SiGe7 (space group Cm, monoclinic)
functional: PET-OMat-S (machine-learned potential)
ΔH_mix from the P63/mmc end members Si and Ge: 10.05 meV/atom